{"compound": "ordered BeSn0.5Si0.5P2", "space_group": "I-4, #82", "method": "r2SCAN meta-GGA", "remark": "signs depend on the cell's orientation", "Pockels coefficient (r63) [pm/V]": -1.23, "Pockels coefficient (r41) [pm/V]": -0.93, "Pockels coefficient (r51) [pm/V]": 0.22, "Pockels coefficient (r13) [pm/V]": 0.12}
{"compound": "AlLa3S6", "space_group": "Cmc2_1, #36", "method": "r2SCAN+rVV10", "mean phonon frequency (La) [cm-1]": 111, "mean phonon frequency (Al) [cm-1]": 327, "mean phonon frequency (S) [cm-1]": 226}
{"compound": "Ba3N4O9Si6", "space_group": "P3, #143", "system": "at 300 K", "method": "r2SCAN meta-GGA", "cubic forces at classical thermal displacements percent of harmonic": 13, "four phonon percent of heat carrying phonons scattering": 6, "tunnelling percent of conductivity": 9}
{"compound": "OSc3", "space_group": "P6_322, #182", "method": "r2SCAN meta-GGA", "percent change of axes for 1 percent of volume (a)": 0.34, "percent change of axes for 1 percent of volume (c)": 0.31}
{"compound": "O12Pr5Ru2", "space_group": "C2/m, #12", "method": "r2SCAN meta-GGA", "volume [Å³ per atom]": 14.9}
{"compound": "CaPbF6", "space_group": "Fm-3m", "method": "r2SCAN meta-GGA", "volume [Å³ per atom]": 20.0}
{"compound": "BaMgP2O7", "space_group": "P21/c", "method": "r2SCAN meta-GGA", "electronic permittivity": 2.61, "ionic permittivity": 4.73, "refractive index": 1.61, "birefringence": 0.020, "reflectance below the gap": 0.055, "electronic polarisability [Å³ per formula unit]": 12.4}
{"compound": "DyCuSn", "space_group": "P63/mmc", "method": "HSE06 hybrid DFT", "undoped Seebeck coefficient (a, 300 K) [μV/K]": -5, "undoped Seebeck coefficient (a, 600 K) [μV/K]": -10, "undoped Seebeck coefficient (a, 900 K) [μV/K]": -15, "undoped Seebeck coefficient (c, 300 K) [μV/K]": 6, "undoped Seebeck coefficient (c, 600 K) [μV/K]": 10, "undoped Seebeck coefficient (c, 900 K) [μV/K]": 12}
{"compound": "Be2CaN2", "space_group": "I4/mcm, #140", "method": "r2SCAN meta-GGA", "compliances at 0 K (S11 + S12) [1/TPa]": 1.99, "compliances at 0 K (S13) [1/TPa]": -0.34, "compliances at 0 K (S33) [1/TPa]": 7.83}
{"compound": "LiNbO2 (lithium niobite)", "space_group": "P6_3/mmc, #194", "method": "r2SCAN meta-GGA", "static permittivity": 14.8}
{"compound": "As2CaGa2O7", "space_group": "R32, #155", "method": "r2SCAN meta-GGA", "energy of formation [eV per atom]": -1.99}
{"compound": "stannite CuGaS4Zn2", "method": "r2SCAN meta-GGA", "strongest Raman line [cm-1]": 300, "strongest Raman line percent of area": 43, "strongest Raman line efficiency [×10⁻⁹ per cm per sr]": 1300, "total Raman efficiency [×10⁻⁹ per cm per sr]": 3000, "mean electronic permittivity": 6.29}
{"compound": "AgBiMo2O8", "space_group": "I-4, #82", "system": "conduction electrons", "method": "HSE06 + SOC", "Seebeck coefficient at 300 K (doping 1e+18 per cm³) [μV/K]": -602, "Seebeck coefficient at 300 K (doping 1e+19 per cm³) [μV/K]": -404, "Seebeck coefficient at 300 K (doping 1e+20 per cm³) [μV/K]": -215, "Seebeck coefficient at 300 K (doping 1e+21 per cm³) [μV/K]": -73}
{"compound": "FeAlTeO6", "space_group": "P-31c", "method": "r2SCAN+U", "rms displacement along one axis at 0 K (Fe) [Å]": 0.039, "rms displacement along one axis at 0 K (Al) [Å]": 0.043, "rms displacement along one axis at 0 K (Te) [Å]": 0.027, "rms displacement along one axis at 0 K (O) [Å]": 0.050}
{"compound": "ScSe2", "space_group": "C2/m, #12", "method": "HSE06 + SOC", "undoped conductivity over relaxation time (best conducting, 900 K) [×10¹⁸ per Ω m s]": 0.00018, "undoped conductivity over relaxation time (second, 900 K) [×10¹⁸ per Ω m s]": 7.6e-05, "undoped conductivity over relaxation time (third, 900 K) [×10¹⁸ per Ω m s]": 6.2e-05}
{"compound": "Lu5Ru2O12", "space_group": "C2/m", "method": "r2SCAN meta-GGA", "remark": "without LO-TO splitting", "top optical phonon [cm⁻¹]": 834}